With HSE06, we obtain for polar orthorhombic HfO2 (space group Pca2_1) with 6.25% of the cations replaced by Y and 3.12% of the anions replaced by F (σ = 0, single SQS configuration, Hf30Y2O62F2) (remark: not checked against measurements) a theoretical electronic band gap (counting any defect levels) of 6.11 eV.
With HSE06 on r²SCAN+rVV10 geometries, we obtain for tetragonal (P42/nmc) Hf0.5Zr0.5O2:La with La at a cation-site fraction of 12.5% and compensating V_O at an O-site fraction of 3.12% (Hf14Zr14La4O62 SQS supercell, one configuration, matched to the polar phase's (111) plane at 0% biaxial strain, own lowest-energy orientation) (remark: not checked against measurements; the tetragonal cell is distorted, and is tetragonal only on average) a theoretical electronic band gap (counting any defect levels) of 5.56 eV.
With HSE06 on r²SCAN+rVV10 geometries, we obtain for La-substituted Al0.75Sc0.25N in the layered hexagonal phase, kept flat, with La at 16.7% cation-site occupancy (in-plane lattice fixed to that of wurtzite (0001) at -2% biaxial strain, one Al28Sc12La8N48 special quasirandom structure) (remark: this method missed its lab check) a theoretical electronic band gap (counting any defect levels) of 2.82 eV.
Calculations on polar orthorhombic ZrO2 (space group Pca2_1) with 6.25% of the cations replaced by Sc and 3.12% of the anions replaced by F (fully relaxed at zero stress, one Zr30Sc2O62F2 special quasirandom structure, uniform switching path that exchanges the polar and spacer layers) with HSE06 on r²SCAN+rVV10 geometries (remark: the band's highest image may be no saddle; another path to the same state is lower) yield a theoretical electronic band gap (at the transition state) of 6.19 eV.
Calculations on the polar Pca2₁ phase of HfO2 with 9.38 cat.% Mn and compensating vacancies on 4.69% of O sites (σ = 0, single SQS configuration, Hf29Mn3O61) with HSE06 on r²SCAN+rVV10 geometries (remark: not checked against measurements; the polar phase is strongly distorted) yield a theoretical electronic band gap (counting any defect levels) of 3.82 eV.
With HSE06 on r²SCAN+rVV10 geometries, we obtain for the polar Pca2₁ phase of Hf0.5Zr0.5O2 with 6.25 cat.% Er and compensating vacancies on 1.56% of O sites ((001) film, 0% biaxial strain, one Hf15Zr15Er2O63 SQS) (remark: not checked against measurements; 4f levels left out) a theoretical electronic band gap (counting any defect levels) of 4.90 eV.
With HSE06 on r²SCAN+rVV10 geometries, we obtain for the polar Pca2₁ phase of HfO2 with 3.12 cat.% Ba and compensating vacancies on 1.56% of O sites ((001) film, -1% biaxial strain, one Hf31BaO63 SQS) (remark: not checked against measurements) a theoretical electronic band gap (counting any defect levels) of 5.63 eV.
Calculations on polar orthorhombic (Pca21) HfO2 with Sm on 6.25% of the cation sites and compensating vacancies on 1.56% of the O sites (stress-free, one quasi-random Hf30Sm2O63 cell) with HSE06 (remark: not checked against measurements; 4f levels left out) yield a theoretical electronic band gap (counting any defect levels) of 4.98 eV.
With HSE06 on r²SCAN+rVV10 geometries, we obtain for tetragonal (P42/nmc) HfO2:Mg with Mg at a cation-site fraction of 3.12% and compensating V_O at an O-site fraction of 1.56% (Hf31MgO63 SQS supercell, one configuration, matched to the polar phase's (001) plane at 0% biaxial strain, own lowest-energy orientation) (remark: not checked against measurements; the tetragonal cell is distorted, and is tetragonal only on average; the atoms moved further after the cell was relaxed, which leaves some stress) a theoretical electronic band gap (counting any defect levels) of 5.90 eV.
With HSE06 on r²SCAN+rVV10 geometries, we obtain for a monolayer of SnSe2 atop a polar In2S3 monolayer isostructural with α-In2Se3 (1×1/1×1 stacking, polar layer strained to match, polarization pointing toward SnSe2 on its tetrahedral side) (remark: not checked against measurements) a theoretical electronic band gap of 0.92 eV.
Calculations on a rutile TiO2 supercell (8 formula units) with 1 Si substituting for Ti ((101)-oriented film, in-plane lattice constants fixed to those of IrO2, space group P-1) with DD-PBE0 on r²SCAN+rVV10 geometries (remark: not checked against measurements) yield a theoretical electronic band gap of 3.14 eV.
Calculations on perovskite SrTiO3 with 2 substitutional Ga_Ti and 1 V_O in 4 formula units (lowest arrangement found, stress-free, space group Amm2) with DD-PBE0 on r²SCAN+rVV10 geometries (remark: not checked against measurements) yield a theoretical electronic band gap of 4.88 eV.
Calculations on the 180° ferroelectric domain wall parallel to (010) in the polar orthorhombic (Pca2_1) phase of HfO2 (with the tetragonal pattern reversed and the polar layers in register, which is locally Pbca, strained across the polar axis by -3% along a and 0% along b) with r²SCAN+rVV10 (remark: not checked against measurements) yield a theoretical electronic band gap (of a single domain, on the supercell's k-mesh) of 4.93 eV, a theoretical electronic band gap (with the walls, on the supercell's k-mesh) of 4.85 eV, a VBM shift relative to a single domain of -0.02 eV and an Ec − Ec(single domain) of -0.10 eV.
With HSE06 on r²SCAN+rVV10 geometries, we obtain for tetragonal (P42/nmc) ZrO2 (clamped to the polar phase's (101) plane at -3% biaxial strain, in its own lowest orientation) (remark: not checked against measurements) a theoretical electronic band gap of 5.73 eV.
With r2SCAN, we obtain for Y,F-codoped monoclinic ZrO2 (P21/c) with Y on 12.5% of cation sites and F on 6.25% of anion sites (σ = 0, single SQS configuration, Zr28Y4O60F4) (remark: not checked against measurements) a theoretical electronic band gap (counting any defect levels) of 4.33 eV.
Calculations on P42/nmc-phase ZrO2 with 6.25% Y and 6.25% Sc cation substitution, compensated by vacancies on 3.12% of the O sites (σ = 0, single SQS configuration, Zr28Y2Sc2O62) with r²SCAN+rVV10 (remark: not checked against measurements) yield a theoretical electronic band gap (counting any defect levels) of 4.44 eV.
With HSE06 on r²SCAN+rVV10 geometries, we obtain for tetragonal (P42/nmc) ZrO2 with Ce on 6.25% of the cation sites (clamped to the polar phase's (111) plane at +2% biaxial strain, in its own lowest orientation, one quasi-random Zr30Ce2O64 cell) (remark: not checked against measurements) a theoretical electronic band gap (counting any defect levels) of 4.09 eV.
Calculations on a 5-layer stack of MoS2 in AbA BaB AcA BaB AbA stacking (sites lettered from the bottom, anions in capitals) with HSE06 on r²SCAN+rVV10 geometries (remark: not checked against measurements) yield a theoretical electronic band gap of 1.52 eV.
With DD-PBE0 on r²SCAN+rVV10 geometries, we obtain for Te-substituted anatase TiO2 (4 Te on Ti sites per 8 formula units) (one SQS supercell relaxed to zero stress, P1 symmetry) (remark: not checked against measurements; the anatase cell is partly reconstructed; functionals give different forms of the anatase cell) a theoretical electronic band gap of 3.92 eV.
Calculations on non-polar orthorhombic (Pbcn) Hf0.5Zr0.5O2 with Sc on 6.25% of the cation sites, compensating vacancies on 1.56% of the O sites and uncompensated vacancies on 1.56% of the O sites (stress-free, one quasi-random Hf15Zr15Sc2O62 cell) with HSE06 on r²SCAN+rVV10 geometries (remark: not checked against measurements; an electronic state is unsure) yield a theoretical electronic band gap (counting any defect levels) of 1.97 eV.
Calculations on rutile TiO2 with 1 Ti replaced by Ba and 1 oxygen vacancy in a supercell of 8 formula units (most stable ordering identified (Cm), optimized at zero stress) with HSE06 on r²SCAN+rVV10 geometries (remark: not checked against measurements; the rutile cell is partly reconstructed) yield a theoretical electronic band gap of 4.09 eV.
With HSE06 on r²SCAN+rVV10 geometries, we obtain for polar orthorhombic (Pca21) Hf0.5Zr0.5O2 with Mg on 3.12% of the cation sites and compensating vacancies on 1.56% of the O sites ((001) film at -3% biaxial strain, one quasi-random Zr16Hf15MgO63 cell, uniform polarization reversal through the tetragonal structure) a theoretical electronic band gap (at the transition state) of 5.56 eV.
Calculations on KTaO3 crystallized in a perovskite lattice ((001) film at 0% biaxial strain, space group Pm-3m) with PBEsol (remark: not checked against measurements) yield a theoretical electronic band gap of 2.12 eV.
With HSE06 on r²SCAN+rVV10 geometries, we obtain for antipolar orthorhombic (Pbca) Hf0.5Zr0.5O2 with Ca on 3.12% of the cation sites and compensating vacancies on 1.56% of the O sites (clamped to the polar phase's (111) plane at -3% biaxial strain, in its own lowest orientation, one quasi-random Zr16Hf15CaO63 cell) (remark: not checked against measurements) a theoretical electronic band gap (counting any defect levels) of 5.49 eV.